Computed values

When GaAlN2 (P3m1) (P3m1 order with 38% unlike pairs) is calculated with PET-OMAD-S (machine-learned potential), the total energy minus that of the P3m1 configuration in which 25% of pairs are unlike is 0.281 meV/atom.

When Cd5Hg3S8 (P3m1) (P3m1 order with 12% unlike pairs) is calculated with HSE06 hybrid DFT (remark: doubtful: it includes the strain energy of another functional's geometry), the total energy minus that of the P3m1 configuration in which 25% of pairs are unlike is -0.467 meV/atom.

When Ga2PSb (P3m1) (P3m1 chemical order, 38% hetero-pairs) is calculated with r2SCAN meta-GGA, the total energy minus that of the P3m1 configuration in which 25% of pairs are unlike is 1.738 meV/atom.